Calculated properties

Tl5CmS4 (#12) by r²SCAN+rVV10 -> valence-band separation E_v1 − E_v2 within the VBM spin channel 0.27 eV
Ni2K3SbO6 (#12) by r²SCAN+U -> valence-band separation E_v1 − E_v2 within the VBM spin channel 0.00 eV
ZnCoF4 (zinc cobalt fluoride) (#14) by r²SCAN+U -> valence-band separation E_v1 − E_v2 within the VBM spin channel 0.00 eV
KMnCl4 (C2/c) by r²SCAN+U+rVV10 -> valence-band separation E_v1 − E_v2 within the VBM spin channel 0.00 eV
Ni2(SeO3)F2 (Pnma) by r²SCAN+U -> valence-band separation E_v1 − E_v2 within the VBM spin channel 0.00 eV
gadolinium oxycarbonate (#40) by r2SCAN -> valence-band separation E_v1 − E_v2 within the VBM spin channel 0.00 eV
LiTl2NpSe4 (lithium thallium neptunium selenide) (#10) by r²SCAN+rVV10 -> valence-band separation E_v1 − E_v2 within the VBM spin channel 0.00 eV
CuCd2NpO6 (copper cadmium neptunium oxide) (#12) by r2SCAN -> valence-band separation E_v1 − E_v2 within the VBM spin channel 0.43 eV